DFT results

## La2Pt4Ga3Si (C222, No. 21), neutral Pt monovacancy (site 3 of 3), 30 atoms per supercell
r²SCAN+SOC results
density of states within about 0.4 eV of the Fermi energy: 0.514 states/eV per atom

## Zr3Ti3GeSi2 (P31m, No. 157), neutral Zr monovacancy, 27 atoms per supercell
PBEsol results
density of states within about 0.4 eV of the Fermi energy: 0.842 states/eV per atom

## GeS (Amm2, No. 38), Sb substitutional on Ge (4-fold site), substituted fraction x = 1/12
HISS results
density of states within about 0.4 eV of the Fermi energy: 0.128 states/eV per atom

## La2RhAu3Zn4 (P-4m2, No. 115)
HISS results
density of states within about 0.4 eV of the Fermi energy: 0.449 states/eV per atom

## Au4GeSb3 (Pm-3m, No. 221), Ni substitutional on Au (next to 6 Sb), substituted fraction x = 1/16
AM05 results
density of states within about 0.4 eV of the Fermi energy: 0.425 states/eV per atom

## YSb4Te7 (P-3m1, No. 164)
MS0 results
density of states within about 0.4 eV of the Fermi energy: 0.377 states/eV per atom

## Fe3Co4 (R-3m, No. 166)
TM results
density of states within about 0.4 eV of the Fermi energy: 0.637 states/eV per atom
spin polarization near the Fermi level: -49.17 %
largest atomic spin magnetic moment: 2.753 μB

## Mg2Pt9Ga (P4/mmm, No. 123), neutral Mg monovacancy, 24 atoms per supercell
PBEsol results
density of states within about 0.4 eV of the Fermi energy: 0.767 states/eV per atom

## BaFeAl3 (Pm-3m, No. 221), neutral C interstitial defect, 35 atoms per supercell
PBEsol results
density of states within about 0.4 eV of the Fermi energy: 0.356 states/eV per atom

## Pu2SbP (P4/mmm, No. 123)
r2SCAN results
density of states within about 0.4 eV of the Fermi energy: 1.202 states/eV per atom
spin polarization near the Fermi level: 96.61 %
largest atomic spin magnetic moment: 5.020 μB
energy of mixing ΔE_mix (reference states: PuSb and PuP, both in space group Fm-3m): 96.81 meV per atom

## La5CuBi3 (P63/mcm)
r2SCAN results
remark: doubtful: a missing or small moment may come from starting with too little spin, or none
density of states within about 0.4 eV of the Fermi energy: 1.031 states/eV per atom

## W3P (C2), S substituting for P, 1 in 8
vdW-DF-C09 results
density of states within about 0.4 eV of the Fermi energy: 0.603 states/eV per atom

## A15 Nb3Sn (Pm-3n)
r²SCAN+SOC results
density of states within about 0.4 eV of the Fermi energy: 1.109 states/eV per atom

## Hf4ZrS8Te2 (P3m1), As substituting for S (site 2 of 8), 1 in 24
r²SCAN+D3(BJ) results
density of states within about 0.4 eV of the Fermi energy: 0.202 states/eV per atom

## MgRh3B (C2, No. 5)
HSE06 results
density of states within about 0.4 eV of the Fermi energy: 0.505 states/eV per atom

## AgCu4Zn8 (C2/m, No. 12), Au substitutional on Zn (12-fold site), substituted fraction x = 1/16
BEEF-vdW results
density of states within about 0.4 eV of the Fermi energy: 0.238 states/eV per atom

## Sr2Ag4ZnSn3 (P-4m2)
r2SCAN results
density of states within about 0.4 eV of the Fermi energy: 0.427 states/eV per atom

## Zr2Cu2Si2AsP (P4mm)
PBEsol results
density of states within about 0.4 eV of the Fermi energy: 0.207 states/eV per atom

## Co3Ag2 (P3m1, No. 156), Pd substitutional on Ag (site 3 of 4), 25% Pd substitution
HSE06 results
remark: doubtful: the cell isn't fully relaxed
density of states within about 0.4 eV of the Fermi energy: 0.300 states/eV per atom
spin polarization near the Fermi level: -23.22 %
total spin moment per cell: 12.93 μB
largest atomic spin magnetic moment: 2.280 μB

## IrAg2Zn5 (C2/m), neutral Ir vacancy, 32-atom cell
PBEsol results
density of states within about 0.4 eV of the Fermi energy: 0.299 states/eV per atom

## Hf2S (P63/mmc), Cd substituting for Hf, 1 in 16
HSE06 results
density of states within about 0.4 eV of the Fermi energy: 0.225 states/eV per atom

## TaW2MoSe8 (P-6m2, No. 187), neutral Mo-on-W antisite defect, 36 atoms per supercell
HSE06 results
density of states within about 0.4 eV of the Fermi energy: 0.174 states/eV per atom

## ZrPd3 (I4/mmm), neutral Pd vacancy (site 2 of 2), 32-atom cell
r2SCAN results
density of states within about 0.4 eV of the Fermi energy: 0.436 states/eV per atom

## L12 NbRu3, Zr substitutional on Nb, 25% Zr substitution
HSE12 results
density of states within about 0.4 eV of the Fermi energy: 0.758 states/eV per atom